Simulation summary

Compound, Symmetry, Case, Method, Work function [eV]
orthorhombic In2 La3(010) surface, Immm, 7.4 Å film, PBEsol, 4.04